DFT results

| formula | space group | system | method | remark | VBM depth below vacuum [eV] |
|---|---|---|---|---|---|
| MgCdS$_2$ | P$\bar{4}$m2, #115 | (100)-oriented surface, slab thickness = 6.1 Å | HLE17 | - | 7.28 |
| ReTe$_2$ | - | $\mathrm{V_{Te}}^{0}$ defect (site 3 of 4) in a sheet, periodic cell with 36 atoms | DFT-r2SCAN | - | 4.60 |
| Mo2VSe5Te | Cm | sheet, 1 layer | BEEF-vdW | doubtful | 5.66 |
| InCrO$_3$ | Pnma, #62 | (001)-oriented surface, slab thickness = 7.7 Å | DFT-HSE06 | not the ground state | 6.30 |
| Zr$_2$N$_2$O | C2/m, #12 | (010)-oriented surface, slab thickness = 8.5 Å | r2SCAN+D3(BJ)-ATM | - | 4.68 |
| PdF$_4$ | Cmce, #64 | sheet, number of layers: 2 | HISS | - | 11.77 |
| ReO3-type CaZrF$_6$ | - | (001)-oriented surface, slab thickness = 12.8 Å | DFT-r2SCAN | - | 9.85 |
| NaBGeO$_4$ | I$\bar{4}$, #82 | (100)-oriented surface, slab thickness = 12.1 Å | mBEEF | - | 6.88 |
| Mn$_2$AlO$_6$ | - | (10-10) film, ≈8-Å-thick layer with the outermost Mn substituted by Cr, indices in the ordered crystal's lattice basis | DFT-HSE06 | doubtful | 8.91 |
| UCdO4 | Cmmm | (010) surface, 7.1 Å film | DFT-PBEsol | - | 6.83 |
| RaO | - | (11-20) film, about 12 Å thick | HSEsol+SOC | - | 2.63 |
| Ag2CdGeSe2Te2 | Fmm2 | (110) surface, 15.3 Å film | HISS+SOC | - | 5.79 |